First-principles data

Calculations on Zn4Ga2O7 [P63/mmc] with PBEsol yield a unit-cell parameter a of 3.197 angstrom, a lattice constant c of 32.88 angstrom, a crystal density of 5.855 g/cc and a mean nearest-neighbour (NN) spacing of 1.954 angstrom.